At the HSE06 on r2SCAN geometries level, an O atom (bonded to 2 In and 2 Zn; 3.16 Å from the defect) at interstitial H (charge -1; as a hydroxyl; nearest metals In at 2.2 Å, Zn at 2.3 Å, Zn at 2.3 Å, Zn at 2.5 Å and Zn at 2.8 Å) in indium zinc oxide (amorphous, 1 In per 1 Zn) (remark: such values missed their lab check; a learned potential made the glass; it may ionize in a larger cell; metals trap two of the electrons, and in HSE06 such forms are almost never as stable as charge +1) shows an oxygen-17 quadrupolar coupling C_Q of -2.33 MHz.